Calculated properties

Task: estimate the r2SCAN with HSE06 band edges result for N on O's site in BaLa2O4 (Fd-3m).
Answer: unpaired electrons (charge 0) 1 and unpaired electrons (charge -1) 0.00